Computed values

formula & space group & case & method & remark & ¹⁷⁷Hf isotropic hyperfine parameter a$_{iso}$ [MHz] & axial part (A∥ − A$_{iso}$)/2 of the ¹⁷⁷Hf hyperfine tensor [MHz] \\
\hline
monoclinic HfO2 & P21/c & W on Hf's site next to Zr on Hf's site, charge +1, spin 1/2, about C1 symmetry, nucleus: Hf with 7 O at 2.04 to 2.28 Å, 3.41 Å from the atom with the most spin & HSE06 & hardly checked against measurements for such a metal; the isotropic part lacks core polarization & 7.45 & 0.66 \\